Simulation summary

DFT-r2SCAN predicts that the dilute limit of Cu doping in Pd₂B (#58) has a solution energy of Cu on the Pd site of 0.64 eV, a solution energy of Cu on the Pd site at saturation of 0.66 eV, a Cu_Pd defect relaxation volume ΔV_rel of -2.1 Å³ and a Cu_Pd–vacancy binding energy of 0.27 eV.